Simulation summary

vapor-phase conversion of MoF5 and BH3 into MoHF4 and BH2F by exchange of ligands by PW6B95-D3(BJ)//ωB97X-D3(BJ) (remark: not checked against measurements) → 298 K reaction enthalpy -64.5 kJ mol⁻¹
CaIn (Pm-3m), r2SCAN structure by DFT-PBEsol (remark: the lattice has imaginary phonons at 295 K in one or more functionals) → G/A (ballistic) across (001) 0.514 ×10¹⁵ S/m², G/A (ballistic) across (110) 0.625 ×10¹⁵ S/m², G/A (ballistic) across (111) 0.684 ×10¹⁵ S/m²
gaseous (cyclopentadienyl)tris(dimethylamido)hafnium (HfCp(NMe2)3), Hf atom (bonded to 3 N and 5 C), isolated molecule by RPBE ΔSCF on r2SCAN+rVV10 geometries (remark: its lab check passed, but lacked some of these elements; less sure for a transition metal in a compound) → Hf 4f7/2 XPS peak shift in binding energy, referenced to Hf with 4 bonded Cl neighbours in HfCl4 vapour -3.68 eV
dissociation of adsorbed NH into adsorbed H and N on Ir(211) by optB88-vdW//rev-vdW-DF2 (remark: the same calculation in rev-vdW-DF2 missed its lab check) → activation energy from the adsorbed reactant 1.23 eV
amorphous SiO2 film surface with an areal OH density of 4.1/nm², imidazole adsorbed, 1.45 nm² cell, gas at 10 Pa by transition-state theory on r2SCAN+rVV10 (remark: not checked against measurements; one patch of a glass that a learned potential made; the slab has a lower form) → common logarithm of the fraction of sites occupied by the intact molecule at equilibrium at 250 °C, disregarding reactions -0.9
2H-moly disulfide (P6_3/mmc), substitutional Al on the Mo site by r2SCAN+rVV10 with HSE06 band edges (remark: the carriers may be the host's own; this method missed its lab check) → (0/-1) level relative to the valence band maximum 0.43 eV, (0/-1) level's depth below the conduction band minimum 1.05 eV
Cu (111), bare, reaction Hf(NEtMe)4 → Hf(NEtMe)3* + NEtMe* (Hf(NEtMe)4 = tetrakis(ethylmethylamido)hafnium) at a full inhibitor layer of acetylacetone (enol) (bound by Hacac → C5H7O2* + ½ H2; 2.7 per nm²), 1.48 nm² cell by r2SCAN+rVV10 (remark: not checked against measurements; a product has no bond to the surface, and might desorb; includes a rearrangement of the surface; the inhibitors move aside, over an unknown barrier) → adsorbed-product state energy with respect to the isolated reactants -1.71 eV
reaction Ni(tmeda)Cl* → NiCl* + tmeda* on Si-terminated NiSi2(111), tmeda: tetramethylethylenediamine by harmonic transition-state theory on optB88-vdW//rev-vdW-DF2 (remark: the same calculation in rev-vdW-DF2 missed its lab check on barriers; the barrier may be far too high, as the path may not begin at the reactant's lowest pose) → log₁₀ of the forward rate constant kf (s⁻¹) at 200 °C 4.9, log₁₀ of the forward rate constant kf (s⁻¹) at 300 °C 6.3, log₁₀ of the forward rate constant kf (s⁻¹) at 400 °C 7.2, log10 of the site-normalized backward rate constant in s⁻¹ at unit coverages, 300 °C 5.8
(0001) face of beta-Si3N4 bearing 6.0 NH2 and 6.0 NH species per square nanometre, Hf atom (in H6HfN3; bonded to 3 N, and to 2 N of the surface) of the adsorbed product of the step N-Hf(NH2)2(NEtMe)* + NH3 → N-Hf(NH2)3* + HNEtMe (earlier: Hf(NEtMe)4 binds at N-H and loses NEtMe as HNEtMe, then NH3 replaces the grafted group's NEtMe with NH2, releasing HNEtMe (twice)), coverage 0.67 per nm² by HSE06 ΔSCF on r2SCAN+rVV10 geometries (remark: its lab check passed, but had no case like this; its calibration, in a metal, may not carry over; the product may have lower forms; less sure for a transition metal in a compound) → Hf 4f7/2 XPS peak position on a binding-energy scale zeroed at the adsorbate-free surface's vacuum level and calibrated with one measured line 19.42 eV
•C≡Si3 center with H added close to the SiO2/4H-SiC{0001} interface of model 2, 0.9 Å into the 4H-SiC from interface 2, the C face, (000-1), of 4H-SiC against SiO2 by HISS (remark: one site in one model; shallow levels aren't counted; a lower structure may be missing) → charge state stable throughout the bandgap of 4H-SiC 0.00 e
Te-substituted HfO2 (monoclinic, P21/c) with a Te cation fraction of 12.5%, stress-free, one quasi-random Hf28Te4O64 cell by DFT (LDA) (remark: not checked against measurements) → relative energy with respect to the ferroelectric Pca2_1 phase -47.8 meV per formula unit
am-InGaZnO4, O atom (bonded to 2 In and 1 Ga; 2.99 Å from the defect) at interstitial H (charge -1; as H on metal; nearest metals Zn at 1.7 Å, In at 1.9 Å, Zn at 2.7 Å, In at 2.9 Å and Ga at 3.3 Å) by DFT-r2SCAN (remark: such values missed their lab check; a learned potential made the glass; usually not the lowest form at this charge; includes a lasting rearrangement of the glass) → ¹⁷O QCC (C_Q) 5.90 MHz, electric field gradient asymmetry parameter 0.23